- H adatom on Cp-covered Rh(111) (1.3 Cp nm⁻²), A = 1.57 nm²: rev-vdW-DF2 smallest bond length between H of the adsorbate and Rh of the surface 1.85 Å